At the transition-state theory on ωB97M-V//r²SCAN+rVV10 level, the reaction [C4H12NSi]* + Mo(MeCp)(CO)2(NO) → [C4H12NSi]Mo(MeCp)(CO)(NO)* + CO (Mo(MeCp)(CO)2(NO) = dicarbonyl(methylcyclopentadienyl)(nitrosyl)molybdenum) at a full inhibitor layer of bis(dimethylamino)dimethylsilane (bound by SiMe2(NMe2)2 + H* → SiC4H12N* + C2H7N; 2.1 per nm²), less one molecule per cell, on amorphous SiO2 surface bearing 4.1 OH groups per nm² (surface cell area 1.45 nm², p = 10 Pa) (remark: not checked against measurements; an unconfirmed saddle; one patch of a glass that a learned potential made; the reference layer relaxed to a lower form; the slab has a lower form; with estimated vibrations) shows a log k (base 10, k in s⁻¹) for the surface reaction from the adsorbed state at 250 °C of -8.7. At the rev-vdW-DF2//r²SCAN+rVV10 level, MoCl5 adsorbed on monoclinic HfO2(001) (aminated, bridging NH2: 3.8 nm⁻², bridging OH: 3.8 nm⁻²) (cell footprint 1.06 nm²) (remark: not checked against measurements; the adsorbed molecule has a nearly broken bond; the slab has a lower form) shows a molecular adsorption energy (negative if bound) of -1.54 eV. At the r²SCAN+rVV10 level, the reaction [C3H2N2]H* + HfCl4 → [C3H2N2]HfCl3* + HCl at a full inhibitor layer of imidazole (bound by imidazole → C3H3N2* + ½ H2; 6.1 per nm²), less one molecule per cell, on clean Cu(111) (cell footprint 1.48 nm²) (remark: not checked against measurements) shows an apparent barrier (transition state vs. separated reactants) of 0.79 eV, an activation energy E_a referenced to the adsorbed state of 1.66 eV and an E(separated products) − E(separated reactants) of 1.01 eV. According to r²SCAN+rVV10, a full inhibitor layer of octylphosphonic acid (bound by OctPO3H2 → PC8H18O3* + ½ H2) on pristine (100) surface of TiN (1.78 nm² periodic slab, molecular surface concentration 5.0 nm⁻²) (remark: its electronic state is in doubt; the layer may not be full) has a work function (WF) of 3.12 eV. At the transition-state theory on r²SCAN+rVV10 level, the reaction C2H5O* → C2H4O + H* at a full inhibitor layer of ethanol (bound by EtOH → C2H5O* + H*; 5.1 per nm²) on pristine C54-TiSi2(001) (cell footprint 1.57 nm²) (remark: this method missed its lab check on layers' densities and losses; a lower path may exist; the slab has a lower form; with estimated vibrations) shows a forward log10 A (A in s⁻¹, 250 °C) of 12.1 and a log10 k_fwd (k_fwd in s⁻¹) at 250 °C of -2.9. At the transition-state theory on ωB97M-V//r²SCAN+rVV10 level, HfCl4 adsorbed on a full inhibitor layer of (dimethylamino)trimethylsilane (bound by SiMe3(NMe2) + H* → SiC3H9* + C2H7N; 3.3 per nm²) on Si0.5Ge0.5(100), with OH on each dimer's Si and H on its Ge, on alternate sides of the row (1.22 nm² cell, gas at 10 Pa) (remark: not checked against measurements; one random arrangement of the alloy; with estimated vibrations) shows a log10 of the equilibrium site occupancy (fraction of sites) by the intact molecule at 250 °C, neglecting reactions of -9.5. According to transition-state theory on optB88-vdW//r²SCAN+rVV10, tetrakis(ethylmethylamido)hafnium adsorbed on a full inhibitor layer of butanethiol (bound by BuSH → C4H9S* + ½ H2; 6.1 per nm²), less one molecule per cell, on bare W(110) (1.48 nm² cell, gas at 10 Pa) (remark: not checked against measurements; the reference layer relaxed to a lower form; with estimated vibrations) has a log10 of the equilibrium site occupancy (fraction of sites) by the intact molecule at 250 °C, neglecting reactions of -8.2. At the rev-vdW-DF2//r²SCAN+rVV10 level, the reaction SiMe3(NMe2) → C5H14NSi* + H* (by C-H scission, on the surface's metal atoms; SiMe3(NMe2) = (dimethylamino)trimethylsilane) on bare c-TaN(100) (distorted) (cell footprint 1.54 nm²) (remark: r2SCAN+rVV10 missed its lab check on barriers; a structure isn't fully relaxed; its electronic state is in doubt; the ideal slab's distortion is peculiar to this cell) shows an activation energy E_a referenced to the adsorbed state of 0.73 eV and an apparent barrier (transition state vs. separated reactants) of -0.38 eV. At the r²SCAN+rVV10 level, MoCl5 adsorbed on a full inhibitor layer of (dimethylamino)trimethylsilane (bound by SiMe3(NMe2) + H* → SiC3H9* + C2H7N; 2.7 per nm²) on a-MoO3 with 4.1 OH/nm² (Mo native oxide model) (cell footprint 1.46 nm²) (remark: not checked against measurements; a surface atom is drawn up, over an unknown barrier; one patch of a glass that a learned potential made) shows a molecular adsorption energy (negative if bound) of -0.71 eV. At the rev-vdW-DF2//r²SCAN+rVV10 level, the reaction [C6H6N]* + ZnEt2 → Et* + [C6H6N]ZnEt (ZnEt2 = diethylzinc) at a full inhibitor layer of aniline (bound by aniline + OH* → C6H6N* + H2O; 4.5 per nm²) on amorphous Al2O3 surface bearing 7.2 OH groups per nm² (cell footprint 1.11 nm²) (remark: not checked against measurements; one patch of a glass that a learned potential made; the slab has a lower form) shows a ΔE_rxn (separated reactants → adsorbed products) of 2.08 eV and an E(separated products) − E(separated reactants) of 0.54 eV. According to r²SCAN+rVV10, H2O adsorbed on a full inhibitor layer of bis(dimethylamino)dimethylsilane (bound by SiMe2(NMe2)2 → SiC6H17N2* + ½ H2; 1.2 per nm²) on bare Pt(111) (1.67 nm² cell) (remark: this method missed its lab check on layers' densities and losses) has a molecular adsorption energy (negative if bound) of -0.56 eV. At the rev-vdW-DF2//r²SCAN+rVV10 level, the reaction Hf(NMe2)4 → C8H23HfN4* + H* (by C-H scission; Hf(NMe2)4 = tetrakis(dimethylamido)hafnium) at a full inhibitor layer of aniline (bound by aniline → C6H6N* + H*; 2.7 per nm²), less one molecule per cell, on pristine NiSi(010) in the Pnma setting, where b is the smallest lattice parameter (cell footprint 1.13 nm²) (remark: not checked against measurements; the slab has a lower form) shows a ΔE_rxn (separated reactants → adsorbed products) of -0.09 eV. According to transition-state theory on rev-vdW-DF2//r²SCAN+rVV10, the reaction Ru(EtCp)2 → C14H17Ru* + H* (by C-H scission, and then H2O leaves to the gas; Ru(EtCp)2 = bis(ethylcyclopentadienyl)ruthenium) at a full inhibitor layer of pyridine (bound by pyridine → pyridine*; 1.9 per nm²), less one molecule per cell, on Ru(0001) surface covered by disordered RuO2 with 3.8 OH/nm² (Ru native-oxide model) (surface cell area 1.57 nm², p = 10 Pa) (remark: not checked against measurements; a higher saddle may lie on the way; an unconfirmed saddle; its electronic state is in doubt; one patch of a glass that a learned potential made; with estimated vibrations) has an Arrhenius activation energy referenced to the adsorbed state at 250 °C of 1.24 eV, a log k (base 10, k in s⁻¹) for the surface reaction from the adsorbed state at 250 °C of 1.6, a log10 of the reverse rate constant in s⁻¹ at 250 °C of 8.7 and a log10 of the reactive uptake coefficient at 250 °C of -8.3. According to transition-state theory on optB88-vdW//r²SCAN+rVV10, (2,4-dimethylpentadienyl)(ethylcyclopentadienyl)ruthenium adsorbed on a full inhibitor layer of ethanol (bound by EtOH → C2H5O* + ½ H2; 5.7 per nm²) on bare Ru(0001) (1.57 nm² cell) (remark: not checked against measurements; with estimated vibrations) has a log10 of the molecular desorption rate constant in s⁻¹ at 150 °C of 11.0 and a log10 of the molecular desorption rate constant in s⁻¹ at 250 °C of 12.6. At the transition-state theory on HSE06-D3(BJ)//r²SCAN+rVV10 level, the reaction [C4H9O3P]H* + HfCl4 → [C4H9O3P]HfCl3* + HCl at a full inhibitor layer of butylphosphonic acid (bound by BuPO3H2 + OH* → PC4H10O3* + H2O; 1.4 per nm²) on amorphous WO3 with 4.1 OH per nm² (a model of tungsten's native oxide) (1.46 nm² cell, gas at 10 Pa) (remark: not checked against measurements; an unconfirmed saddle; one patch of a glass that a learned potential made; with estimated vibrations) shows a log₁₀ of the net reaction rate per surface site (s⁻¹) at 150 °C, side reactions ignored of 4.2, a log₁₀ of the net reaction rate per surface site (s⁻¹) at 250 °C, side reactions ignored of 4.1 and a log₁₀ of the net reaction rate per surface site (s⁻¹) at 350 °C, side reactions ignored of 4.1. At the transition-state theory on optB88-vdW//r²SCAN+rVV10 level, bis(acetylacetonato)dicarbonylruthenium adsorbed on Si(100)-2×1:H, with a single H on every dimer atom (cell footprint 2.36 nm²) (remark: not checked against measurements) shows a log10 of the molecular desorption rate constant in s⁻¹ at 150 °C of 10.6 and a log10 of the molecular desorption rate constant in s⁻¹ at 250 °C of 12.2. According to transition-state theory on rev-vdW-DF2//r²SCAN+rVV10, HfCl4 adsorbed on a full inhibitor layer of (dimethylamino)trimethylsilane (bound by SiMe3(NMe2) + H* → SiC3H9* + C2H7N; 2.3 per nm²), less one molecule per cell, on rutile SnO2(110) bearing 4.7 on-top (terminal) OH and 4.7 bridging OH per square nanometre (cell footprint 1.29 nm²) (remark: not checked against measurements; sensitive to the slab's thickness; with estimated vibrations) has an Arrhenius desorption activation energy of the intact molecule at 250 °C of 1.41 eV, a log10 of the molecular desorption rate constant in s⁻¹ at 150 °C of 1.2, a log10 of the molecular desorption rate constant in s⁻¹ at 250 °C of 4.4 and a log10 of the molecular desorption rate constant in s⁻¹ at 350 °C of 6.6. According to r²SCAN+rVV10, the reaction Ru(tmm)(CO)3 → Ru(CO)3* + tmm* (Ru(tmm)(CO)3 = tricarbonyl(trimethylenemethane)ruthenium) on pristine (110) surface of NiAl (cell footprint 0.92 nm²) (remark: this method missed its lab check on barriers; a higher saddle may lie on the way; the adsorbed molecule has a nearly broken bond; the saddle covers only part of the step; the saddle may be that of another motion) has an activation energy E_a referenced to the adsorbed state of 0.72 eV. According to r²SCAN+rVV10, the reaction O-[C3H9Si]* + Ru(EtCp)2 → O-Ru(EtCp)* + [C3H9Si]EtCp (Ru(EtCp)2 = bis(ethylcyclopentadienyl)ruthenium) at a full inhibitor layer of (dimethylamino)trimethylsilane (bound by SiMe3(NMe2) + H* → SiC3H9* + C2H7N; 2.5 per nm²), less one molecule per cell, on a-Si2N2O with NH2, OH and NH surface densities of 1.7, 3.4 and 3.4 nm⁻² (cell footprint 1.18 nm²) (remark: not checked against measurements; a higher saddle may lie on the way; from a constrained structure, not a true saddle; its edge-sharing tetrahedra may be unusually reactive; one patch of a glass that a learned potential made; the slab has a lower form) has an apparent barrier (transition state vs. separated reactants) of 3.37 eV and an activation energy E_a referenced to the adsorbed state of 4.15 eV. At the r²SCAN+rVV10 level, the reaction O-H* + Ru(dmbd)(CO)3 → O-Ru(CO)3(dmbd·H)* (Ru(dmbd)(CO)3 = tricarbonyl(2,3-dimethylbutadiene)ruthenium) on 4H-SiC(0001) surface with one OH group bonded to each topmost Si (cell footprint 0.98 nm²) (remark: this method missed its lab check on barriers; on the hexagonally stacked one of this polytype's two terraces) shows an activation energy E_a referenced to the adsorbed state of 2.07 eV and an apparent barrier (transition state vs. separated reactants) of 1.44 eV. At the r²SCAN+rVV10 level, the reaction Si(NCO)4 → Si(NCO)3* + NCO* at a full inhibitor layer of butanethiol (bound by BuSH → C4H9S* + ½ H2; 5.9 per nm²) on clean Mo(110) (cell footprint 1.54 nm²) (remark: not checked against measurements; the inhibitors move aside, over an unknown barrier) shows a ΔE_rxn (separated reactants → adsorbed products) of -0.12 eV. According to r²SCAN+rVV10, the reaction Mo(CO)5* + H2 → Mo(CO)4(H2)* + CO on wurtzite CoO(0001) with 5.7 bridging OH per nm² (a model of cobalt's native oxide), carrying the product of Mo(CO)6 → Mo(CO)5* + CO (1.40 nm² cell) (remark: not checked against measurements) has a ΔE_rxn (separated reactants → adsorbed products) of 0.34 eV, an E(separated products) − E(separated reactants) of 1.13 eV and a desorption energy of the gaseous by-product of 0.79 eV. At the ωB97M-V//r²SCAN+rVV10 level, the reaction Mo(CO)6 → MoC6O6* (in which the surface's O-H bond parts) on hydroxylated wurtzite ZnO(0001), with 5.6 bridging OH per nm² (1.08 nm² cell) (remark: r2SCAN+rVV10 missed its lab check on barriers; the polar slab has an unscreened field) shows an activation energy E_a referenced to the adsorbed state of 0.49 eV and an apparent barrier (transition state vs. separated reactants) of -0.10 eV. According to transition-state theory on ωB97M-V//r²SCAN+rVV10, tricarbonyl(trimethylenemethane)ruthenium adsorbed on a full inhibitor layer of butylphosphonic acid (bound by BuPO3H2 + OH* → PC4H10O3* + H2O; 4.7 per nm²), less one molecule per cell, on amorphous Ta2O5 with 4.7 OH per nm² (1.27 nm² cell, gas at 10 Pa) (remark: not checked against measurements; one patch of a glass that a learned potential made; the reference layer relaxed to a lower form; the slab has a lower form; with estimated vibrations) has a log10 of the equilibrium site occupancy (fraction of sites) by the intact molecule at 250 °C, neglecting reactions of -7.3. At the rev-vdW-DF2//r²SCAN+rVV10 level, the reaction Hf(NMe2)4 → C8H23HfN4* + H* (by C-H scission; Hf(NMe2)4 = tetrakis(dimethylamido)hafnium) at a full inhibitor layer of butanethiol (bound by BuSH → C4H9S* + H*; 3.6 per nm²), less one molecule per cell, on bare CoSi2(111), ending in a Si-Co-Si trilayer (1.10 nm² cell) (remark: not checked against measurements) shows an apparent barrier (transition state vs. separated reactants) of 0.45 eV, an activation energy E_a referenced to the adsorbed state of 1.45 eV and a ΔE_TS = E_TS(with inhibitor) − E_TS(without inhibitor), best site on each surface of 2.37 eV.